First-principles data

Compound & Case & Theory & Remark & Thermochemical threshold energy at 0 K [eV] \\
\hline
gas-phase dissociative ionization e⁻ + MoO2Cl2(py) → MoOCl2(py) + O⁺ + 2 e⁻ & py: pyridine & PBE0-D3(BJ)//ωB97X-D3(BJ) & not checked against measurements; a ground state's spin is unsure & 19.13 \\
dissociative electron attachment to gas-phase TeH(CF3) forming CF3⁻ and TeH & - & PBE0-D3(BJ)//ωB97X-D3(BJ) & not checked against measurements & 0.58 \\
the gas-phase dissociative electron attachment e⁻ + CoI2 → CoI + I⁻ & - & B2GP-PLYP-D3(BJ)//ωB97X-D3(BJ) & not checked against measurements & -0.31 \\
EI fragmentation VO + e⁻ → O⁺ + V + 2e⁻ in the gas phase & - & B2GP-PLYP-D3(BJ)//ωB97X-D3(BJ) & not checked against measurements; a ground state's spin is unsure & 20.09 \\
electron-induced loss of a singly charged chlorine cation from gas-phase NiCl(OH) leaving neutral Ni(OH) and 2 free electrons & - & B2GP-PLYP-D3(BJ)//ωB97X-D3(BJ) & not checked against measurements; spin-contaminated; an electronic state is unsure & 17.40 \\
dissociative ionization of gaseous ZnCl2(PH3) by electron impact to give ZnCl2 + PH3⁺ + 2 e⁻ & - & CCSD(T)//ωB97X-D3(BJ) & not checked against measurements & 10.20 \\
the gas-phase ion-pair formation e⁻ + Ru(iPrCp) → Ru⁺ + iPrCp⁻ + e⁻ & - & PBE0-D3(BJ)//ωB97X-D3(BJ) & not checked against measurements; an atom's spin-orbit lowering may be too small & 8.73 \\
the gas-phase dissociative ionization e⁻ + IrS2 → IrS⁺ + S + 2 e⁻ & - & B2GP-PLYP-D3(BJ)//ωB97X-D3(BJ) & not checked against measurements & 13.05 \\
fragmentation of a free Ge(NH2) molecule into Ge⁺ + NH2⁻ by inelastic electron scattering & - & CCSD(T)//ωB97X-D3(BJ) & not checked against measurements & 10.69 \\
gas-phase dissociative ionization e⁻ + Si(NMe2)2(OEt) → Si(NMe2)2 + OEt⁺ (rearranged) + 2 e⁻ & - & ωB97M-V//ωB97X-D3(BJ) & not checked against measurements & 9.00 \\
the gas-phase dissociative electron attachment e⁻ + SiFCl → SiF⁻ + Cl & - & PBE0-D3(BJ)//ωB97X-D3(BJ) & not checked against measurements & 3.65 \\
the gas-phase dissociative electron attachment e⁻ + SiMe3(NCO) → SiMe3⁻ + NCO & - & CCSD(T)//ωB97X-D3(BJ) & not checked against measurements & 4.47 \\
gas-phase dissociative ionization e⁻ + Ir(EtCp)(CO) → Ir(EtCp) + CO⁺ + 2 e⁻ & - & B2GP-PLYP-D3(BJ)//ωB97X-D3(BJ) & not checked against measurements; a ground state's spin is unsure & 17.12 \\
the gas-phase dissociative ionization e⁻ + GaH2(OiPr) → GaH2⁺ + OiPr + 2 e⁻ & - & ωB97M-V//ωB97X-D3(BJ) & not checked against measurements & 10.99 \\
Ru⁻ + NH3 channel in DEA to Ru(NH3) in the gas phase & - & PBE0-D3(BJ)//ωB97X-D3(BJ) & not checked against measurements; a ground state's spin is unsure; an atom's spin-orbit lowering may be too small & -0.37 \\
gas-phase dissociative ionization e⁻ + SnCl3(StBu) → SnCl2(StBu)⁺ + Cl + 2 e⁻ & - & ωB97M-V//ωB97X-D3(BJ) & not checked against measurements & 11.20 \\